{"compound": "NaCuTe", "space_group": "No. 109", "method": "r2SCAN", "density [g/cm³]": 4.84, "energy above competing phases [meV/atom]": 70, "cohesive energy [eV/atom]": 2.96}
{"compound": "La3Ir2Zn", "space_group": "No. 62", "method": "r2SCAN", "density [g/cm³]": 9.43, "energy above competing phases [meV/atom]": 24, "cohesive energy [eV/atom]": 5.25, "states at Fermi level [per eV per atom]": 0.80}
{"compound": "ScRu3Al2", "space_group": "No. 164", "method": "r2SCAN", "density [g/cm³]": 7.80, "energy above competing phases [meV/atom]": 22, "cohesive energy [eV/atom]": 5.66, "states at Fermi level [per eV per atom]": 0.76}
{"compound": "PtCuAu6", "space_group": "No. 225", "method": "r2SCAN", "density [g/cm³]": 18.04, "energy above competing phases [meV/atom]": 45, "cohesive energy [eV/atom]": 3.76, "states at Fermi level [per eV per atom]": 0.29}